crystal	symmetry	system	functional	remark	result
wurtzite GaN	P63mc	Fe on Ga's site next to interstitial F, in its lowest form at each charge	HSE06	not checked against measurements	relaxation volume in charge state -1 with the Fermi level at the valence band maximum 9.3 Å3; relaxation volume in charge state -1 with the Fermi level at the conduction band minimum 3.2 Å3; rate of change of the formation energy with equibiaxial tensile strain in (001), charge -1, Fermi level at the top of the valence band -155 meV/%; rate of change of the formation energy with uniaxial-stress tensile strain along [100], q = -1, Fermi energy at the valence band edge, lowest value over orientations -53 meV/%; maximum strain derivative of the defect formation energy over orientations, uniaxial tension along [100], charge state -1, Fermi level at the VBM -51 meV/%
HfZrO4	Pc	La on Zr's site next to Si on Hf's site, polar orthorhombic phase, Hf and Zr in alternate (001) planes, charge 0, spin 1/2, about C1 symmetry	r²SCAN on HSE06 geometries	a lower, rearranged state exists	total spin population on the Hf atoms -0.02 electrons; total spin population on the La atoms 0.00 electrons; total spin population on the O atoms 1.03 electrons; total spin population on the Si atoms 0.00 electrons; total spin population on the Zr atoms -0.01 electrons
α-cristobalite SiO₂(101) with 4.9 Q³ silanols/nm²	-	Cl atom (in Cl3HW; bonded to W; Cl-W 2.27 Å) of the adsorbed product of the step O-WCl4* + AlHMe2 → O-WHCl3* + AlMe2Cl (earlier: WCl5 binds at O-H and loses Cl as HCl), adsorbate coverage of 0.61 per nm²	r²SCAN ΔSCF on r²SCAN+rVV10 geometries	its lab check passed, but had no case like this; the product may have lower forms; less sure, as electrons probably drifted into a level that the hole pulls down	binding energy Eb of the chlorine 2p3/2 level with respect to the vacuum level of the surface without adsorbates (calibrated to one measured line) 204.72 eV
cubic BN	F4̄3m, cubic	pair made of H in an interstitial position and a B monovacancy, charge -1, spin 1/2, about Cs symmetry, nucleus: N with 3 B at 1.52 to 1.53 Å, with the most spin	r²SCAN on HSE06 geometries	-	e²Qq/h (¹⁴N) 1.98 MHz; spin density integrated over the atom's Voronoi cell 0.571 electrons
cubic Cu₂O	Pn3̄m, cubic	S in an interstitial position, in the lowest-energy configuration along its migration path	r2SCAN	a rival form or path lies close; depends on the cell's size; not checked against measurements	Ω_rel at q = 0 18.7 Å3
a-In₂O₃	-	O atom (bonded to 3 In; 2.96 Å from the defect) at interstitial H (charge -1; as H on metal; nearest metals In at 1.9 Å, In at 2.0 Å, In at 2.9 Å, In at 3.3 Å and In at 3.4 Å)	LAK on r²SCAN geometries	such values missed their lab check; a learned potential made the glass; the structure isn't a minimum in HSE06; usually not the lowest form at this charge	¹⁷O C_Q 4.80 MHz
decomposition of SiFI₂* into SiFI* and I* over Ni/Si-terminated NiSi(010) (lattice constants ordered b < a < c)	-	-	harmonic transition-state theory on rev-vdW-DF2	this method missed its lab check on barriers	lg(k_fwd/s⁻¹) at 200 °C 11.0; lg(k_fwd/s⁻¹) at 300 °C 11.1; lg(k_fwd/s⁻¹) at 400 °C 11.2; log₁₀(k_−1/s⁻¹), reverse step, per site with θ = 1 for each reacting adsorbate, T = 300 °C 4.2
W substituting for Al at the (211) twin boundary in θ-CuAl2	-	substituting for Al 3.3 Å from the boundary plane, one solute atom per 0.74 nm²	r2SCAN	not checked against measurements	solute binding energy relative to a substitutional site in bulk CuAl₂, negative if bound -0.24 eV
substrate-free ZrO₂ film 6 cation layers thick, cut parallel to the (1̄11) plane of the monoclinic P21/c crystal	-	unpassivated, 44 Å² cell containing 2 Sm_Zr and 1 oxygen vacancy, dopants in the second cation layer from the surface	LDA on r²SCAN+rVV10 geometries	the same calculation in r2SCAN+rVV10 missed its lab check; includes a move of the O vacancy to the surface	energy of segregation from the centre of the film (negative if favourable) -0.598 eV per Sm
MgO	Fm-3m	Li on Mg's site next to a vacancy of O, charge 0, spin 1/2, about C4v symmetry, nucleus: Mg with 5 O at 2.04 to 2.12 Å, 3.12 Å from the atom with the most spin, mean of 4 alike	PBEsol on HSE06 geometries	the isotropic part lacks core polarization	isotropic part of the ²⁵Mg hyperfine tensor -14.5 MHz; ²⁵Mg axial hyperfine parameter b (A∥ = a + 2b) -1.37 MHz
clean titanium (0001) surface	-	ordered monolayer of the amine C4H11N (R-NH2 → RNH2*, R = butyl)	rev-vdW-DF2	this kind of calculation missed its lab check; r2SCAN+rVV10's magnetism here may be an artefact; at one density or more, without spin, though the layer may be magnetic	optimal packing density among 3.85, 4.49 and 5.39 (lowest energy per molecule) 3.85 molecules/nm²
monoclinic HfO₂	-	pair made of H in an interstitial position and a Ba dopant on a Hf site, charge -1, atom: O with 2 Hf at 1.94 to 2.05 Å and 1 Ba at 2.38 Å, 2.4 Å from the defect	PBEsol ΔSCF on r²SCAN geometries	such values missed their lab check	O 1s XPS chemical shift vs. the equivalent site in the defect-free crystal -0.85 eV; O 1s BE shift referenced to the mean over O sites in the pristine host -1.08 eV
α-quartz GeO₂	-	S dopant on an O site, charge +1, spin 1/2, about C1 symmetry, nucleus: S with 2 Ge at 2.26 to 2.28 Å, part of the defect and with the most spin	HSE06	a lower, rearranged state exists; the isotropic part lacks core polarization	sulfur-33 hyperfine interaction principal value closest to zero -61.1 MHz; ³³S principal hyperfine coupling constant of intermediate magnitude -63.1 MHz; ³³S HFC tensor principal component (largest in magnitude) 186 MHz
ZnO	-	Ni in an interstitial position, orientation-averaged, defect charge +2, spin moment 2 μB, concentration 1·10²⁰ cm⁻³, neglecting scattering by free electrons and holes	r²SCAN + T-matrix and Boltzmann transport	this method missed its lab check on dopants that give free carriers; the defect's scattering is probably a little low; leaves out scattering by the defect's spin or reorientation	κL at 200 K 41.9 W/m·K; κL at 400 K 22.2 W/m·K; κL at 600 K 14.9 W/m·K
a single Pt adatom on Mo(110) under 1.5% of biaxial tension	-	-	transition-state theory on r²SCAN+rVV10	not checked against measurements	site-to-site jump frequency per path along the easiest direction at 25 °C 220 s⁻¹; site-to-site jump frequency per path along the easiest direction at 100 °C 19000 s⁻¹; site-to-site jump frequency per path along the easiest direction at 250 °C 3e+06 s⁻¹; site-to-site jump frequency per path along the easiest direction at 400 °C 5.1e+07 s⁻¹
4H-SiC	P6₃mc, hexagonal	pair made of H in an interstitial position and a P dopant on a C site, quasi-cubic (k) C site, total magnetic moment 0 μB for q = +2 and 1 μB for q = +1, metastable configuration for q = +1	HSE06 + one-dimensional multiphonon theory	one charge is never the lowest (negative U); it has rearranged away from the named sites; the pair isn't bound at some charges; one vibration describes it poorly; from an extrapolated curve; near or past the s-wave limit, so it only shows fast capture; such values missed their lab check badly, and real capture can be far faster	direct NMP electron capture cross section, 300 K, charge state +2 4.3e-12 cm²; direct NMP electron capture cross section, 150 K, charge state +2 9.2e-12 cm²; direct NMP electron capture cross section, 450 K, charge state +2 2.6e-12 cm²; Cn (300 K, direct multiphonon capture, defect charge q = +2 before capture) 8.5e-05 cm³/s; Ea of the electron capture cross section around 300 K, defect initially in charge state +2 -0.03 eV
reaction of SiHCl(CH₃)₂ with HCl to form SiHCl₂CH₃ and CH₄ in the gas phase	-	-	r²SCAN-D4//ωB97X-D3(BJ)	the same calculation in ωB97M-V missed its lab check on activation energies	enthalpy of activation at 298 K (singlet pathway, from separated reactants) 134.6 kJ/mol
amorphous In-Ga-Zn oxide (In:Ga:Zn = 4:2:3)	-	Zn atom (bonded to 3 O; to 4 O without the defect; 1.83 Å from the defect) at an O vacancy (charge 0; the missing O was bonded to 2 In and 2 Zn; nearest metals Zn at 1.8 Å, In at 1.9 Å, Zn at 2.1 Å, In at 2.4 Å and Ga at 3.4 Å)	r2SCAN	not checked against measurements; a learned potential made the glass; with the core hole its sign may differ	Zn 1s binding energy shift in the initial-state approximation, relative to the Zn mean in the pristine film 0.69 eV; initial-state chemical shift of the Zn 1s XPS binding energy from the same atom's defect-free value 0.59 eV
rhombohedral ZnInGaO₄	R3m, rhombohedral	Rh dopant on an In site, BTE-RTA at 300 K, ordered configuration, neutral defect density 1 × 10^20 cm^-3	HSE06 (partly with r²SCAN force constants) + T-matrix and Boltzmann transport	the same calculation in r2SCAN missed its lab check; the real, disordered material conducts heat much less well	phonon frequency at 50% cumulative lattice thermal conductivity 1.8 THz; phonon MFP Λ at κ_cum/κL = 50% 170 nm
a 4-atom Sb cluster on Ru(0001), with a full layer of H in fcc hollows	-	lowest form found, unreacted with the surface	PBEsol	the same calculation in r2SCAN+rVV10 missed its lab check	per-atom atomisation energy of the adsorbed cluster into gas-phase atoms, leaving the clean slab 3.62 eV; reaction energy for dissociation into adsorbed fragments of 2 and 2 atoms -0.33 eV
Ge	-	Mn substitutional, 1×10^20 uncharged defects per cm³, each with 3 unpaired electrons	r²SCAN + T-matrix and Boltzmann transport	this method missed its lab check; leaves out scattering by the defect's spin or reorientation	mean phonon-defect scattering rate τ⁻¹ at 0.5 THz from the force-constant perturbation VK alone 0.22 ns⁻¹; mean phonon-defect scattering rate τ⁻¹ at 1 THz from the force-constant perturbation VK alone 5.4 ns⁻¹; mean phonon-defect scattering rate τ⁻¹ at 1.5 THz from the force-constant perturbation VK alone 94 ns⁻¹; mean phonon-defect scattering rate τ⁻¹ at 2 THz from the force-constant perturbation VK alone 110 ns⁻¹; mean phonon-defect scattering rate τ⁻¹ at 3 THz from the force-constant perturbation VK alone 71 ns⁻¹; mean phonon-defect scattering rate τ⁻¹ at 4 THz from the force-constant perturbation VK alone 16 ns⁻¹
amorphous phase of In-Ga-Zn-O with 3:1:1 cation stoichiometry	-	O atom (bonded to 2 In and 1 Zn; to 3 In and 1 Zn without the defect; 2.18 Å from the defect) at an O vacancy holding one H (charge +1; as H on metal; the missing O was bonded to 2 In and 2 Zn; nearest metals Zn at 1.9 Å, Zn at 1.9 Å, In at 2.1 Å, In at 2.5 Å and Zn at 3.7 Å)	r2SCAN	such values missed their lab check; a learned potential made the glass; the sign means little, as η is near 1	¹⁷O C_Q 4.35 MHz; quadrupole asymmetry parameter η 0.91
OH-covered (0001) face of α-Al₂O₃ bearing 15.3 bridging OH groups per square nanometre	-	ordered monolayer of the aminosilane C15H35NOSi (O-H* + R-SiMe2(NMe2) → O-SiMe2R* + HNMe2, R = 11-hydroxyundecyl), 2.56 × 10¹⁴ molecules/cm², 2 per cell	rev-vdW-DF2	-	no. of gauche bonds in tails 1 per cell; avg. no. of bonds to substrate 1 per molecule; average Si–O bond length (molecule–surface) 1.67 angstrom
cubic MgAl₂O₄	Fd3̄m, cubic	(311) face, spinel structure, 14.6 Å slab, relaxed in the 1×1 cell, a cut that shares one atomic plane's atoms between the two sides, with O outermost on both sides, on one of the slab's two faces, for the Al atom 0.71 Å below the outermost atom	r2SCAN	may depend on the slab's thickness	vertical shift from the bulk lattice site (positive towards the vacuum) -0.21 angstrom; in-plane shift Δr∥ from the bulk lattice site 0.44 angstrom; Bader charge 2.45 e; shortest aluminum-oxygen distance 1.71 angstrom
antimonselite (Sb₂Se₃)	-	vanadium dopant on a Sb site, Wyckoff position 4c, coordinated by 5 Se at an average distance of 2.84 Å	r²SCAN+rVV10	-	V site-projected magnetic moment inside the PAW augmentation sphere, defect charge -1 2.55 Bohr magnetons
gaseous PtI2	-	name: platinum diiodide	binary-encounter-Bethe (BEB) theory on G0W0 levels//ωB97X-D3(BJ)	not checked against measurements	total electron ionization cross section at 70 eV 17.5 Å²; total electron ionization cross section at 100 eV 16.3 Å²; total electron ionization cross section at 200 eV 12.3 Å²; total electron ionization cross section at 500 eV 6.99 Å²; total electron ionization cross section at 1000 eV 4.18 Å²
Ca-Sn co-doped wurtzite AlN with 25% Ca and 25% Sn on the cation sites	-	stress-free, single Al₂₄Ca₁₂Sn₁₂N₄₈ special quasirandom structure, lowest-barrier path found without constraints for polarization reversal in 48 formula units	HSE06 on r²SCAN+rVV10 geometries	-	calculated energy gap (at the transition state) 1.8 eV
amorphous In-Ga-Zn oxide (In:Ga:Zn = 10:1:1)	-	O atom (bonded to 2 In and 1 Zn; 1.42 Å from the defect) at interstitial H (charge +1; as a hydroxyl; nearest metals In at 2.5 Å, In at 2.6 Å, In at 2.6 Å, In at 2.7 Å and In at 3.2 Å)	LAK on r²SCAN geometries	such values missed their lab check; a learned potential made the glass	¹⁷O C_Q 5.10 MHz
zircon (ZrSiO₄)	-	W dopant on a Si site	HSE06	a further charge may be stable; the carriers may be the host's own; a charge may not be stable	minimum stable charge q_min -4 e
amorphous phase of In-Ga-Zn-O with 1:1:2 cation stoichiometry	-	H atom (neighbours Zn at 1.62 Å (which has 3 O), Zn at 1.66 Å (3 O), In at 2.37 Å (4 O); nearest O at 2.86 and 2.90 Å) at an O vacancy holding one H (charge -1; as H on metal; the missing O was bonded to 1 In, 1 Ga and 2 Zn; nearest metals In at 2.0 Å, Zn at 2.0 Å, Zn at 2.1 Å, Ga at 2.2 Å and Zn at 3.4 Å)	r2SCAN	such values missed their lab check, which had only other elements; a learned potential made the glass; metals trap two of the electrons, and in HSE06 such forms are almost never as stable as charge +1; the sign means little, as η is near 1	NQCC C_Q for ²H 0.055 MHz; quadrupole asymmetry parameter η 0.95
InP(110) surface carrying 2.7 adsorbed fluorine atoms per nm², with no adsorbates beforehand	-	removal of one surface atom as InF(g), cell area 1.47 nm²	HSE06//r²SCAN+rVV10	not checked against measurements; a rebuilt layer, which a real surface needn't reach; an upper bound	ΔE_rem (minimum over sites found, any ligands supplied by the surface) 2.50 eV
tantalum-doped c-SrTiO₃ (Pm-3m) (Ta on 6.25% of Ti sites, 1.0×10²¹ Ta atoms per cm³)	-	neutral dopants in a periodic supercell, undoped r2SCAN lattice parameters, without SOC	LAK on r²SCAN geometries	the same calculation in HSE06 missed its lab check; forms that distort the whole host were lower	calculated doping-induced change in the separation of the host-like conduction and valence band edges 0.130 eV